At the r2SCAN+rVV10 level, ordered Mg<sub>0.5</sub>Cd<sub>0.5</sub>Te (P-42<sub>1</sub>m, No. 113) shows a theoretical density of 5.83 g/cm^3 and a crystal binding energy relative to isolated atoms of 2.73 eV per atom.

According to r2SCAN+U, rubidium ferrite (P2<sub>1</sub>, No. 4) has a theoretical density of 3.80 g/cm^3 and an energy above the convex hull of competing phases of 71 meV per atom.

According to r2SCAN, AlN (F-43m) has a theoretical density of 3.26 g/cm^3 and a crystal binding energy relative to isolated atoms of 5.80 eV per atom. Measurements on AlN (P63mc) find a density of 3.255 g/cm³ (ceramic, 98-99.8% purity). Measurements on AlN (hexagonal, P63mc) find a cohesive energy of 5.8 eV per atom (atomization energy from thermochemical data at 298 K).

According to r2SCAN+rVV10, Ta<sub>2</sub>VBi (P-3m1, No. 164) has a theoretical density of 12.50 g/cm^3, an energy above the convex hull of competing phases of 90 meV per atom, a crystal binding energy relative to isolated atoms of 6.00 eV per atom and a density of states at the Fermi level of 0.83 per eV per atom.

At the r2SCAN level, GaNb<sub>3</sub>N<sub>6</sub> (Ia-3, No. 206) shows a theoretical density of 6.30 g/cm^3, an energy above the convex hull of competing phases of 132 meV per atom and a crystal binding energy relative to isolated atoms of 5.94 eV per atom.

According to r2SCAN, CrSnS<sub>2</sub> (P2/c, No. 13) has a theoretical density of 4.69 g/cm^3, an energy above the convex hull of competing phases of 37 meV per atom, a crystal binding energy relative to isolated atoms of 3.88 eV per atom and a density of states at the Fermi level of 0.19 per eV per atom.

According to r2SCAN, ordered Sc<sub>0.6</sub>In<sub>0.4</sub>N (C2/m, No. 12) has a theoretical density of 6.07 g/cm^3, an energy above the convex hull of competing phases of 111 meV per atom and a crystal binding energy relative to isolated atoms of 5.32 eV per atom.

At the r2SCAN level, SrSc<sub>2</sub>S<sub>4</sub> (P2<sub>1</sub>/m, No. 11) shows a theoretical density of 2.98 g/cm^3 and a crystal binding energy relative to isolated atoms of 5.40 eV per atom.

At the r2SCAN+rVV10 level, CuSc2Te2F4 (P4/mmm) shows a theoretical density of 4.50 g/cm^3, an energy above the convex hull of competing phases of 256 meV per atom, a crystal binding energy relative to isolated atoms of 4.91 eV per atom and a density of states at the Fermi level of 0.21 per eV per atom.

At the r2SCAN+rVV10 level, FeIn2SiSe6 (C2) shows a theoretical density of 4.96 g/cm^3, an energy above the convex hull of competing phases of 31 meV per atom and a crystal binding energy relative to isolated atoms of 3.66 eV per atom.

At the r2SCAN+rVV10 level, Bi<sub>4</sub>O<sub>5</sub>S (Pbcn, No. 60) shows a theoretical density of 8.77 g/cm^3, an energy above the convex hull of competing phases of 31 meV per atom and a crystal binding energy relative to isolated atoms of 3.95 eV per atom.

According to r2SCAN, Mn<sub>2</sub>FeCo (P4/nmm, No. 129) has a theoretical density of 7.33 g/cm^3, an energy above the convex hull of competing phases of 45 meV per atom, a crystal binding energy relative to isolated atoms of 4.09 eV per atom and a density of states at the Fermi level of 0.45 per eV per atom.

At the r2SCAN+U+rVV10 level, CoMoF<sub>7</sub> (P1, No. 1) shows a theoretical density of 4.15 g/cm^3 and an energy above the convex hull of competing phases of 14 meV per atom.

At the r2SCAN level, ZnGaAlO<sub>4</sub> (P4<sub>1</sub>22, No. 91) shows a theoretical density of 5.47 g/cm^3, an energy above the convex hull of competing phases of 44 meV per atom and a crystal binding energy relative to isolated atoms of 5.16 eV per atom.

According to r2SCAN, Ca<sub>4</sub>AuSb<sub>3</sub> (Fdd2, No. 43) has a theoretical density of 4.60 g/cm^3 and a crystal binding energy relative to isolated atoms of 3.48 eV per atom.

At the r2SCAN level, CrMnAlC (Pmma, No. 51) shows a theoretical density of 5.35 g/cm^3, an energy above the convex hull of competing phases of 20 meV per atom, a crystal binding energy relative to isolated atoms of 4.63 eV per atom and a density of states at the Fermi level of 0.37 per eV per atom.

According to r2SCAN, VMoC (Pmn21) has a theoretical density of 7.61 g/cm^3, an energy above the convex hull of competing phases of 38 meV per atom, a crystal binding energy relative to isolated atoms of 6.36 eV per atom and a density of states at the Fermi level of 0.53 per eV per atom.

At the r2SCAN level, InGa<sub>2</sub>Ge<sub>3</sub> (P3m1, No. 156) shows a theoretical density of 5.78 g/cm^3, an energy above the convex hull of competing phases of 35 meV per atom, a crystal binding energy relative to isolated atoms of 3.25 eV per atom and a density of states at the Fermi level of 0.21 per eV per atom.

According to r2SCAN, NbFeRh<sub>2</sub> (I4/mmm, No. 139) has a theoretical density of 10.21 g/cm^3, a crystal binding energy relative to isolated atoms of 5.88 eV per atom and a density of states at the Fermi level of 0.453 per eV per atom.

At the r2SCAN level, Sc<sub>3</sub>RhB<sub>2</sub> (Pmmm, No. 47) shows a theoretical density of 4.93 g/cm^3, an energy above the convex hull of competing phases of 77 meV per atom, a crystal binding energy relative to isolated atoms of 5.73 eV per atom and a density of states at the Fermi level of 0.41 per eV per atom.

According to r2SCAN+U, MnTi<sub>2</sub>GeO<sub>6</sub> (P-3, No. 147) has a theoretical density of 4.16 g/cm^3 and an energy above the convex hull of competing phases of 49 meV per atom.

At the r2SCAN+U level, FeRuO<sub>4</sub> (P2/c, No. 13) shows a theoretical density of 5.91 g/cm^3 and an energy above the convex hull of competing phases of -21 meV per atom.

At the r2SCAN level, Ba<sub>2</sub>NiAs<sub>2</sub> (Cmcm, No. 63) shows a theoretical density of 6.10 g/cm^3, an energy above the convex hull of competing phases of 172 meV per atom, a crystal binding energy relative to isolated atoms of 3.78 eV per atom and a density of states at the Fermi level of 0.34 per eV per atom.

At the r2SCAN level, Ti2RuO6 (Cmmm) shows a theoretical density of 5.15 g/cm^3, an energy above the convex hull of competing phases of 33 meV per atom, a crystal binding energy relative to isolated atoms of 6.22 eV per atom and a density of states at the Fermi level of 0.22 per eV per atom.